{"formula": "amorphous Ga-Zn oxide (Ga:Zn = 2:1)", "case": "O atom (bonded to 2 Ga and 1 Zn; 2.87 Å from the defect) at an O vacancy (charge 0; the missing O was bonded to 2 Ga and 1 Zn; nearest metals Ga at 1.5 Å, Ga at 1.5 Å, Zn at 2.3 Å, Ga at 2.9 Å and Ga at 3.3 Å)", "xc": "LAK on r²SCAN geometries", "remark": "such values missed their lab check; a learned potential made the glass", "¹⁷O QCC (C_Q) [MHz]": 4.92}
{"formula": "amorphous In-Ga-Zn oxide (In:Ga:Zn = 3:2:1)", "case": "O atom (bonded to 1 In and 2 Ga; to 2 In and 2 Ga without the defect; 3.88 Å from the defect) at an O vacancy (charge 0; the missing O was bonded to 1 In and 2 Ga; nearest metals In at 1.7 Å, Ga at 1.8 Å, Ga at 2.6 Å, Ga at 3.1 Å and In at 3.8 Å)", "xc": "r²SCAN", "remark": "such values missed their lab check; a learned potential made the glass", "¹⁷O QCC (C_Q) [MHz]": 3.97, "quadrupolar asymmetry": 0.07}